Calculated properties

Within DFT-PBEsol, Ru-doped Σ3 (112)[1-10] symmetric tilt grain boundary in bcc Mo (areal solute density 1/0.73 nm⁻²) (remark: the same calculation in r2SCAN missed its lab check) is found to have a segregation energy from a substitutional site in bulk Mo (negative if bound) (most stable site) of -0.42 eV.